DFT results

compound & method & remark & lg(k$_{des}$/s⁻¹) at T = 200 °C & lg(k$_{des}$/s⁻¹) at T = 300 °C & lg(k$_{des}$/s⁻¹) at T = 400 °C \\
\hline
CH$_4$ adsorbed on the Al-terminated NiAl(100) surface & detailed balance with unit sticking on optB88-vdW//rev-vdW-DF2 & the same calculation in rev-vdW-DF2 missed its lab check on binding energies & 11.2 & 11.3 & 11.3 \\